Simulation summary

[HSE06 hybrid DFT] 4H-SiC (No. 186), (V_C + Ti_Si) complex, ground-state configuration in each charge state (remark: not checked against measurements): relaxation volume at charge +2, Fermi level at the top of the valence band = 1.4 Å3, V_rel (q = +2, E_F = CBM) = 2.2 Å3, rate of change of the formation energy with equibiaxial tensile strain in (001), charge +2, Fermi level at the top of the valence band = -156 meV/%, dE_f/dε for uniaxial stress ∥ [100] (ε > 0 in tension, q = +2, E_F = E_VBM, min. over orientations) = -81 meV/%, maximum strain derivative of the defect formation energy over orientations, uniaxial tension along [100], charge state +2, Fermi level at the VBM = -23 meV/%
[r2SCAN meta-GGA] diamond cubic Si, (S_Si + S_Si) complex, ground-state configuration in each charge state: V_rel (q = 0) = -1.8 Å3, rate of change of formation energy with (001) in-plane biaxial tensile strain at charge 0 = 14 meV/%, strain derivative of the defect formation energy for uniaxial stress along [110] (tensile strain positive), charge state 0, minimum over defect orientations = -19 meV/%, highest slope of formation energy vs. tensile strain among defect orientations, uniaxial stress along [110], charge 0 = 32 meV/%